Calculated properties

InGaZnO4 glass, reaction Ga-O + H2 → Ga-H + H-O of one molecule with one Ga-O bond, at one 2.01 Å bond picked as typical, with the attacked Ga bonded to 5 O, and the leaving O to 2 Ga and 2 Zn at angles of 89°, 106° and 126° to the bond, before the molecule comes by r2SCAN+rVV10 (remark: a learned potential made the glass) => Bader effective charge of the Ga being attacked 1.92 e, Bader charge of the leaving oxygen -1.31 e